InP (P63/mmc); PBE+D3(BJ); electronic density of states near the Fermi level (within about 0.2 eV) 0.365 states/eV per atom; average vF 6.577 10⁵ m/s; Voigt–Reuss–Hill shear modulus 29.67 GPa; VRH Young's modulus 79.23 GPa; energy difference ΔE with respect to the wurtzite phase 229.3 meV per atom [experiment: InP (F-43m): shear modulus 33 GPa, Young's modulus 89 GPa]
zinc-blende SiGe (F-43m), +0.5% biaxial strain in the (001) plane; PBE0; computed E_gap 1.66 eV [experiment: Si0.5Ge0.5 (alloy, amorphous): optical gap 1.43 eV (film, hydrogenated a-Si,Ge:H, about 50 at.% Ge, magnetron sputtered, Tauc plot)]
ordered In0.5Al0.5Sb (P3m1), -1.5% biaxial strain in the (0001) plane; WC; computed minimum direct band gap 0.483 eV
Zn3Se2Te (Imm2); LDA; CBM effective mass 0.08 mₑ
MnNiV4O12 (C2); PBE+U; lattice parameter a 10.21 angstrom; b 9.192 angstrom; c-axis lattice parameter 5.914 angstrom; β angle of the conventional unit cell 110.9 °
YRu2P2 (I4/mmm); PBE; ρ_calc 7.455 g/cm^3; mean distance to the closest neighbouring atom 2.502 angstrom; lattice parameter a 4.049 angstrom; c-axis lattice parameter 9.593 angstrom; average nearest-neighbor distance at the 4-coordinate Ru site 2.352 angstrom
Co2CuAg (P3m1); PET-OMat-S (machine-learned potential); cell volume per atom 13.0 Å³ per atom
Na2Ba6BiAsO12 (R-3); MACE-MPA-0+D3(BJ) (machine-learned potential); wavenumber of the lowest-lying optical phonon at the Brillouin zone centre (negative if imaginary) 78.51 cm-1